Calculated properties

At the DD-PBE0 on HSE06 geometries level, tungsten replacing silicon (WSi) in 4H-SiC [P6₃mc] (4H polytype, charge +1, spin 1/2, on the quasi-cubic site of Si, about Cs symmetry, nucleus: Si with 4 C at 1.87 to 1.90 Å, 3.14 Å from the atom with the most spin, mean of 2 alike) shows a net unpaired spin inside the atomic Voronoi polyhedron of 0.009 electrons.